DFT results

Task: estimate the CCSD(T)//ωB97X-D3(BJ) result for the gas-phase dissociative electron attachment e⁻ + 2-C4F6 → CF3CC⁻ + CF3 (parent molecule: hexafluoro-2-butyne) (remark: not checked against measurements).
Answer: reaction threshold energy from thermochemistry at 0 K 1.33 eV

Q: What does DFT (r2SCAN) give for a Ga atom (bonded to 5 O; 2.67 Å from the defect) at an O vacancy holding one H (charge -1; as H on metal; the missing O was bonded to 3 Ga; nearest metals Ga at 1.5 Å, Ga at 1.7 Å, Ga at 2.1 Å, Ga at 3.2 Å and Ga at 3.4 Å) in amorphous oxide of Ga and Zn in the atomic ratio 5:1 (remark: such values missed their lab check; a learned potential made the glass; metals trap two of the electrons, and in HSE06 such forms are almost never as stable as charge +1)?
A: The gallium-71 quadrupolar coupling C_Q is 13.0 MHz and the quadrupole asymmetry parameter η is 0.43.

Q: What does one-shot HSE06 on r2SCAN+rVV10 orbitals and geometries give for free-standing rs-MgO(110) (bulk space group Fm-3m, thickness of 10 cation layers) ((2×2) surface cell of 50 Å², 1 NH3 adsorbed per side) (remark: not checked against measurements; sensitive to the arrangement of H)?
A: The IP − IP_bare (each from the bulk valence band edge and averaged over both faces) is -0.05 eV.

Task: estimate the scalar-relativistic r2SCAN result for an isolated pair of neutral V and Zn atoms (lowest electronic state found, spin-unrestricted).
Answer: ⟨S²⟩(R = 2 Å) 8.76, ⟨S²⟩(R = 2.2 Å) 8.76 and ⟨S²⟩(R = 2.4 Å) 8.76

Task: estimate the PBE0-D3(BJ) result for the gas-phase reaction Cu(MeCp)2 → Cu(MeCp) + MeCp.
Answer: r_min(Cu–C), leaving ligand, reactant 2.030 Å, max. Cu-C bond length, leaving ligand in reactant 3.033 Å, total bond order to the leaving ligand (Wiberg-Mayer analysis) 0.77, q_Bader(leaving ligand) in the reactant -0.27 e and bond snapping energy (electronic, unrelaxed fragments) 249 kJ mol⁻¹

Task: estimate the r2SCAN+rVV10 result for single Re atom on suspended single-layer 1H-WS2 with one V_S in the top face (landing site for approach from below) (remark: this method missed its lab check).
Answer: height relative to the layer mid-plane (negative below) -1.54 Å

Q: What does r2SCAN+rVV10 give for a single Cu adatom on hydroxylated α-Al2O3(0001), with 15.3 bridging OH per nm² (adsorption only, no surface reaction) (remark: this method missed its lab check)?
A: The single-atom adsorption strength relative to the gas-phase atom (higher = more strongly bound) is 1.10 eV.

Task: estimate the DFT (r2SCAN) result for a N_S center in zincblende CdS (F-43m) (remark: the spin is unsure; this charge state isn't settled).
Answer: on-site magnetic moment of N in the +3 charge state, integrated over the PAW sphere 0.71 μB, on-site magnetic moment of N in the +2 charge state, integrated over the PAW sphere 0.50 μB and on-site magnetic moment of N in the 0 charge state, integrated over the PAW sphere 0.43 μB

Q: What does RPBE on r2SCAN geometries give for a Co_Ta center in titanium tantalum nitride TiTaN2 (I4_1/amd) (alloy with ordered site occupancies) (remark: not checked against measurements)?
A: The solution energy of Co relative to bulk Co and bulk Ta is 2.02 eV.

Task: estimate the HSE06 (partly with r2SCAN force constants) + T-matrix and Boltzmann transport result for a Mo_Ga center in wurtzite GaN (orientation-averaged, defect charge +1, spin moment 2 μB, concentration 1·10²⁰ cm⁻³, neglecting scattering by free electrons and holes) (remark: the same calculation in r2SCAN missed its lab check on dopants that give free carriers; the defect's scattering is probably a little low; leaves out scattering by the defect's spin or reorientation; from a small supercell, whose images affect the defect strongly).
Answer: LTC at room temperature with the defect modelled solely by changes in interatomic force constants 164 W m⁻¹ K⁻¹

Task: estimate the r2SCAN+rVV10//rev-vdW-DF2 result for the reaction ScHI2* + H* → ScI2* + H2* on Al/Sc-terminated Al3Sc(111) (remark: this method puts whole depositions too far uphill).
Answer: ΔEr (each adsorbed species calculated separately) 0.61 eV

Task: estimate the harmonic transition-state theory on r2SCAN+rVV10//rev-vdW-DF2 result for Ir(CH2CHCH2)(CO)3* → Ir(CO)3* + CH2CHCH2* on Ir(211) (remark: the same calculation in rev-vdW-DF2 missed its lab check on barriers; it probably has a faster way to split).
Answer: log10 of the rate constant of the forward reaction in s⁻¹ at 200 °C 9.5, log10 of the rate constant of the forward reaction in s⁻¹ at 300 °C 10.1, log10 of the rate constant of the forward reaction in s⁻¹ at 400 °C 10.6, log10(k_rev/s⁻¹) at 300 °C, per site at unit coverages -13.3 and log10 of the probability of reaction per surface impingement from the gas at 300 °C 0.0

Task: estimate the HSE06 on r2SCAN+rVV10 geometries result for the anatase polymorph of TiO2 with 1 O-site vacancy and substitution of 2 Ti by B per 8 formula units (most stable configuration found, fully relaxed cell) (remark: the same calculation in r2SCAN+rVV10 missed its lab check; the rutile cell is probably only metastable; the anatase cell is probably only metastable; these methods wrongly put other TiO2 phases below rutile).
Answer: total energy with respect to the rutile phase -102.1 meV per formula unit

Q: What does rev-vdW-DF2//r2SCAN+rVV10 give for EtCOOH adsorbed on bare α-MoO3(010) (adsorbed as the whole molecule, 0.77 per square nanometre)?
A: The adsorption energy E_ads (negative = exothermic) is -0.43 eV.

Task: estimate the optB88-vdW//r2SCAN+rVV10 result for the reaction AlCl3 → AlCl2* + Cl* at a full inhibitor layer of (dimethylamino)trimethylsilane (bound by SiMe3(NMe2) → SiC5H14N* + ½ H2; 1.9 per nm²), less one molecule per cell, on clean Ru(0001) (surface cell area 1.57 nm²) (remark: not checked against measurements; an unconfirmed saddle).
Answer: TS energy relative to separated reactants -2.54 eV, ETS − EIS, with the adsorbed state as initial state (IS) 0.08 eV and inhibitor-induced shift in transition-state energy (inhibited minus uninhibited surface, each at its best site) -0.33 eV

Task: estimate the r2SCAN ΔSCF result for Sc on Si's site in diamond cubic Si (Fd-3m) (charge -1, atom: Si with 3 Si at 2.32 Å and 1 Sc at 2.60 Å, 2.6 Å from the defect) (remark: such values missed their lab check; one k-point can split like atoms by about 0.3 eV; the frozen core may make Si's shifts 10 to 20% too large).
Answer: binding-energy shift of the Si 2p photoemission peak from its position in the defect-free material -1.21 eV, Si 2p BE shift due to initial-state effects, relative to the perfect lattice -1.21 eV and final-state term of the Si 2p CLS (referenced to the defect-free bulk) 0.00 eV